At the r2SCAN level, TaMnB4 in P63mc (no spin) shows a D(E) averaged from about 0.4 eV below to about 0.4 eV above EF of 0.494 states/eV per atom.

According to rev-vdW-DF2, monoclinic ordered HfS1.25Te0.75 in Pm (-1.5% [010] uniaxial strain) has a D(E) averaged from about 0.4 eV below to about 0.4 eV above EF of 0.175 states/eV per atom.

According to r2SCAN+D3(BJ), Sn3NbS5Se3 in P3m1 has a D(E) averaged from about 0.4 eV below to about 0.4 eV above EF of 0.296 states/eV per atom.

According to PBE, trigonal HfTa5N6 in P-31m (fixed Ta5MoN6 cell) has a D(E) averaged from about 0.4 eV below to about 0.4 eV above EF of 0.283 states/eV per atom.

At the PBEsol level, SnCd6SeTe6 in Cm shows a D(E) averaged from about 0.4 eV below to about 0.4 eV above EF of 0.199 states/eV per atom.

According to revPBE, monoclinic ordered W0.125Mo0.875N in Cm (pressure: 9 GPa) has a D(E) averaged from about 0.4 eV below to about 0.4 eV above EF of 0.401 states/eV per atom.

At the r2SCAN level, TiMn4Al8 in I4/mmm shows a D(E) averaged from about 0.4 eV below to about 0.4 eV above EF of 0.620 states/eV per atom.

At the PW91 level, orthorhombic NbV3O8 in Immm shows a D(E) averaged from about 0.4 eV below to about 0.4 eV above EF of 0.447 states/eV per atom, a spin polarisation near the Fermi level of 88.69 % and a largest atomic spin magnetic moment of 1.316 μB.

At the LDA level, hexagonal rhenium(VI) oxide in P6322 shows a D(E) averaged from about 0.4 eV below to about 0.4 eV above EF of 0.267 states/eV per atom and an E − E(Pm-3m) of 61.49 meV/atom.

According to PBE, ZrTa2W3C6 in Cm has a D(E) averaged from about 0.4 eV below to about 0.4 eV above EF of 0.374 states/eV per atom.

According to SCAN, TiV3O8 in P2/m has a D(E) averaged from about 0.4 eV below to about 0.4 eV above EF of 0.385 states/eV per atom, a spin polarisation near the Fermi level of 99.50 % and a largest atomic spin magnetic moment of 1.261 μB.

According to PBE, trigonal Co2Ni2CuPd in P3m1 (+2% [0001] uniaxial strain) has a D(E) averaged from about 0.4 eV below to about 0.4 eV above EF of 1.184 states/eV per atom, a spin polarisation near the Fermi level of -67.64 %, a largest atomic spin magnetic moment of 1.847 μB, a strain energy of 3.911 meV/atom and a uniaxial normal stress (compression negative) of 5.250 GPa.

At the PBEsol level, orthorhombic Mn2FeNi9 in Cmmm (biaxially strained by -1% in the (001) plane) shows a D(E) averaged from about 0.4 eV below to about 0.4 eV above EF of 0.863 states/eV per atom, a spin polarisation near the Fermi level of -8.54 %, a largest atomic spin magnetic moment of 3.067 μB, a strain energy of 2.246 meV/atom and an average in-plane stress (tensile positive) of -3.029 GPa.

At the PBE level, ThCr2Si2-type LaCo2P2 (spin polarization neglected) shows a D(E) averaged from about 0.4 eV below to about 0.4 eV above EF of 0.846 states/eV per atom and a total energy with respect to the ferromagnetically initialised solution of 31.24 meV per Co atom.

According to LAK, trigonal ZrNbN2 in P-3m1 has a D(E) averaged from about 0.4 eV below to about 0.4 eV above EF of 0.404 states/eV per atom.

At the WC level, hexagonal InWN2 in P63/mmc (remark: doubtful) shows a D(E) averaged from about 0.4 eV below to about 0.4 eV above EF of 0.417 states/eV per atom.

According to PBEsol, ScMnNi2P2 in Pmn21 has a D(E) averaged from about 0.4 eV below to about 0.4 eV above EF of 0.576 states/eV per atom, a spin polarisation near the Fermi level of -0.51 % and a largest atomic spin magnetic moment of 2.934 μB.

According to PBE, monoclinic PdNi7Si8 in Pm (biaxially strained by -0.5% in the (010) plane) has a D(E) averaged from about 0.4 eV below to about 0.4 eV above EF of 0.298 states/eV per atom, a strain energy of 0.307 meV/atom and an average in-plane stress (tensile positive) of -0.656 GPa.

According to PBEsol, trigonal Co5Ag6Cu in P3m1 has a D(E) averaged from about 0.4 eV below to about 0.4 eV above EF of 0.775 states/eV per atom, a spin polarisation near the Fermi level of -61.45 % and a largest atomic spin magnetic moment of 1.911 μB.

According to LDA, Al6N5As in P3m1 has a D(E) averaged from about 0.4 eV below to about 0.4 eV above EF of 0.104 states/eV per atom.

According to PBE+D3(BJ), NbSn3Se8 in P-6m2 (-2.4% uniaxial strain along [11-20]) has a D(E) averaged from about 0.4 eV below to about 0.4 eV above EF of 0.507 states/eV per atom, a strain energy of 3.976 meV/atom and a uniaxial normal stress (compression negative) of -2.278 GPa.

According to r2SCAN, Mo4AlC3 in P63/mmc (+3% uniaxial strain along [11-20], other dimensions held) has a D(E) averaged from about 0.4 eV below to about 0.4 eV above EF of 0.580 states/eV per atom, a strain energy of 10.64 meV/atom and a uniaxial normal stress (compression negative) of 9.065 GPa.

In experiments on unstrained Pt3Fe (Cu3Au type, Pm-3m), the ordered moment is 3.3 μB (for Fe, atomically ordered, neutron diffraction). According to LDA (VWN), tetragonal Pt3Fe in P4/mmm (+3.6% (001) biaxial strain, out-of-plane dimension fixed) has a D(E) averaged from about 0.4 eV below to about 0.4 eV above EF of 1.077 states/eV per atom and a largest atomic spin magnetic moment of 3.350 μB.

At the PBE level, monoclinic CrSe2O6 in P21/c shows a D(E) averaged from about 0.4 eV below to about 0.4 eV above EF of 0.304 states/eV per atom, a spin polarisation near the Fermi level of 100 % and a largest atomic spin magnetic moment of 1.986 μB.